Formula & Space group & Theory & Remark & Result \\
\hline
Ti2Mg & Cmcm, No. 63 & r²SCAN & without LO-TO splitting & highest-frequency Γ mode without LO–TO splitting 304 1/cm \\
Ca3MnCuO5 & Imm2, No. 44 & BLYP & - & formation energy -2.39 eV/atom \\